At the DFT (r2SCAN) level, a NiGa/InAlP₂ (001) stack shows an interface energy of 0.700 J/m^2.